DFT-HSE06 predicts that trigonal HfMo6S14Cl12 (No. 164) has a calculated Eg^dir of 2.91 eV. DFT-r2SCAN predicts that AgAuZn2 (Fm-3m) has a ΔHf of -0.16 eV per atom. r²SCAN+rVV10 predicts that hexagonal Ca3CuAsSe2 (No. 194) has a bulk elastic modulus of 62 GPa. DFT-r2SCAN predicts that Pd2Pt2Cu5Au11 (C2/m) has a magnetic moment per atom of 0.00 μB per atom. HSEsol predicts that monoclinic Ba16Ag15Sb15PH (No. 8) has a mass per unit volume of 6.49 g/cm³ and an energy relative to the most stable decomposition products of 22 meV atom⁻¹. DFT-r2SCAN predicts that the (131) monoclinic Sc6GeTe5 surface (No. 12) has a surface energy γ of 0.48 J/m². DFT-PBEsol predicts that the (101) tetragonal KHf2N3 surface (No. 139) has a surface energy γ of 1.25 J/m². DFT-HSE06 gives tetragonal Ca39RuO40 (No. 83) a calculated band gap with SOC of 3.57 eV. DFT-HSE06 predicts that monoclinic Ba11Bi4Te5 (No. 9) has a calculated Eg^dir of 1.59 eV. r²SCAN+rVV10 gives rhombohedral Ca16Bi12Sc15TaS20 (No. 160) (remark: the magnetic order is undecided) a magnetic moment per atom of 0.03 μB per atom. r²SCAN+rVV10 gives monoclinic Li3Zn4GaAl2Si10S10 (No. 8) a ΔHf of -0.79 eV per atom. r²SCAN+rVV10 predicts that the (131) surface of Hg5Cd12GeSe6S12 (Cm) has a surface energy γ of 0.41 J/m². RPBE predicts that a (111) slab of vasilite (Pd16S7) has a RPBE adsorption energy of H of -0.31 eV. DFT-r2SCAN predicts that trigonal Ti12Ta8PdPt2Au9C16 (No. 164) has a magnetic moment per atom of 0.00 μB per atom. r²SCAN+rVV10 predicts that NdAgCl4 (I41/a) has a mass per unit volume of 4.29 g/cm³ and an energy relative to the most stable decomposition products of 39 meV atom⁻¹. the study of adsorption in HSE06+D4 (starting from r²SCAN+rVV10's structures) predicts that the (110) surface of half-Heusler TiPtGe (F-43m) (slab: large) (remark: at this coverage) has a HSE06-D4 adsorption energy of CO of -1.97 eV. r²SCAN+rVV10 gives the (112) tetragonal B2AsP surface (No. 115) an E_vac − E_VBM of 5.55 eV. DFT-r2SCAN gives orthorhombic KCuThS3 (No. 63) a mass per unit volume of 4.75 g/cm³, an energy relative to the most stable decomposition products of -28 meV atom⁻¹ and a cohesive energy (E_coh) of 4.95 eV per atom. r²SCAN0 gives tetragonal LiCa7Te8F48 (No. 107) a mean atomic volume of 19.7 Å3/atom. r²SCAN+rVV10 predicts that orthorhombic Mg2Pt2W3MoS16 (No. 35) has a mean atomic volume of 26.7 Å3/atom. DFT-r2SCAN gives orthorhombic TaW3 (No. 63) a shear modulus of 132 GPa and a Young's modulus of 344 GPa. HSE06, as a correction to r²SCAN+rVV10 predicts that the (010) surface of Ra2PO2N2H (Pnma) has an ionization potential from the HSE06 hybrid functional of 4.48 eV and an EA (HSE06) of 0.16 eV. DFT-PBEsol gives the (001) tetragonal Sc2ON surface (No. 141) an E_vac − EF of 1.72 eV. DFT-r2SCAN gives AlF3 (Fd-3m) a magnetic moment per atom of 0.00 μB per atom.